GdCuO$_{2}$ (P6$_{3}$/mmc, no. 194), (0001) plane strained biaxially by -3%, remaining dimensions unchanged | r²SCAN | calculated bandgap: 2.81 eV
Sc$_{2}$BaSnO$_{6}$ (R3, no. 146) | GGA-PBEsol | calculated bandgap: 2.99 eV